| Formula | Symmetry | System | Theory | Result |
|---|---|---|---|---|
| Mg3Zn3S2Se2Te2 | No. 5 | - | PBEsol | formation energy per atom -0.87 eV atom⁻¹ |
| L21 ScCu2In | - | +2% biaxial strain in the (001) plane, other dimensions held | PBEsol | calculated E_gap 0.00 eV |